- FeLiS2 [C2/m]: SevenNet-l3i5 (machine-learned potential) cell volume per atom 14.3 A^3/atom
- CIn2Te [R3m], (0001)-plane biaxial strain: +2%: GGA-PBEsol calculated band gap 0.00 eV